- Ba2O6RuV (P4/mmm), +3.6% shear strain between [100] and [001]: HSE06 (remark: doubtful) calculated band gap 0.0 eV
- AlAs2Ga2Sb (Imm2), +2.25% uniaxial strain along [100], other dimensions held: revTPSS calculated smallest direct gap 0.434 eV
- KYSn2O6 (P4/mmm): TPSS electron effective mass m* 0.23 m_0
- ordered AlAs0.5Sb0.5 (P-4m2), +3% biaxial strain in the (001) plane, other dimensions held: LDA calculated band gap 0.5 eV
- AlNb6P (Pm-3): PET-OMAD-S (machine-learned potential) (remark: without LO-TO splitting) highest phonon wavenumber at q = 0 (without LO–TO splitting) 299 cm^-1
- ordered AlP0.25As0.75 (Pmm2): GFN1-xTB (tight binding) lowest q = 0 optical phonon frequency ν_opt (minus sign if imaginary) 58.62 cm^-1
- ordered Mg0.25Cd0.25Zn0.5O (Amm2), -0.75% uniaxial strain along [010]: PBE electron effective mass m* 0.18 m_0
- 4H-zinc(II) sulfide, +3.6% biaxial strain in the (0001) plane: HSE06@PBE calculated smallest direct gap 2.801 eV; vs experiment: unstrained ZnS (4H, P63mc): band gap = 3.85 eV